Calculated properties

rev-vdW-DF2 run on HfH(NH)F adsorbed on the Hf/N-terminated HfN(100) surface finished: Hf–N bond length in the adsorbate = 1.99 angstrom, N–H bond length in the adsorbate = 1.02 angstrom